a (100)-oriented SnHfRh₂ surface (#139) was studied in r²SCAN, where its work function φ equals 4.18 eV.
Within r²SCAN, Au₂Ta₃Ti₂ (#139) is found to have a D_calc of 14.15 g/cm3, an energy relative to competing phases of 22 meV/atom, a cohesion energy of 5.94 eV per atom and a density of states at the Fermi level of 0.91 per eV per atom.
Within HSE, Ca₂Sr₂Ba₂H₇Cl₄F (#25) is found to have a calculated bandgap energy of 2.81 eV.
Within HSE, KSbTe₂ (#227) is found to have a calculated bandgap energy of 1.37 eV.
Ti₂RhTe₄ (#12) was studied in r²SCAN, where its D_calc equals 7.12 g/cm3, its energy relative to competing phases equals 59 meV/atom, its cohesion energy equals 4.12 eV per atom and its density of states at the Fermi level equals 0.47 per eV per atom.
Within r2SCAN+rVV10, In₂Ag₂Se₃S (#5) is found to have a calculated bandgap energy of 0.60 eV.
BeZnS₂ (#26) was studied in r²SCAN, where its net magnetic moment μ equals 0.00 μB per atom.
Within r²SCAN, a (001)-oriented Bi₂Ga₂Rh₄K surface (#123) is found to have a surface energy per unit area of 0.28 J m-2.
β-Mg3As2 (P-3m1) was studied in HSE, where its calculated bandgap energy equals 1.54 eV. Measurements on Mg3As2 (cubic, Ia-3) find a band gap of 2.6 eV.
Within r2SCAN+rVV10, BiRhNa (#139) is found to have a net magnetic moment μ of 0.00 μB per atom.
Cr2Zr2TiO12 (Pbcn) was studied in r²SCAN, where its elastic shear modulus equals 24 GPa and its elastic modulus (E) equals 59 GPa.
Mo₈GdCa₇Sr₈Ba₈O₄₇N (#1) was studied in r²SCAN (remark: the magnetic order is undecided), where its largest local moment equals 6.77 μB.
Be2AlSbTe2 (Imm2) was studied in HSE, where its calculated minimum vertical gap between the valence and conduction bands equals 2.06 eV and its calculated band gap including spin-orbit coupling equals 1.79 eV.
Within r2SCAN+U+rVV10, PbTi₄Ge₆MoF₃₂ (#6) is found to have a formation energy of -2.84 eV per atom.
Within RPBE, a (111)-oriented L12 Ir₃Zr surface is found to have a ΔE_O (RPBE) of -0.30 eV, an OH adsorption energy using the revised PBE functional of Hammer, Hansen and Nørskov of -0.64 eV and a RPBE adsorption energy of O relative to that of OH of 0.34 eV.
Within r2SCAN, against HSE06's band edges, Li on Mg's site in Mg3B2N4 (Ccce) is found to have an acceptor level position above Ev of 1.85 eV and a distance of the deepest charge transition level from the closer band edge of 1.85 eV.